compound & symmetry & system & method & result \\
\hline
Ba$_{2}$OTe & No. 129 & - & r2SCAN+rVV10 & ρ 5.48 g/cc; energy relative to the most stable decomposition products -47 meV atom⁻¹; cohesive energy (E$_{coh}$) 4.97 eV per atom \\
BaMg$_{2}$O$_{3}$ & No. 71 & - & r2SCAN & clamped-ion permittivity ε$_{∞}$ computed with the r2SCAN functional 3.54 \\
FeCo$_{2}$Ni$_{8}$ & No. 12 & - & r2SCAN & E$_{form}$ -0.04 eV per atom \\
Zn2Sn2As3P & C2 & (20-1) surface & r2SCAN+rVV10 & surface energy σ 0.84 J/m^2 \\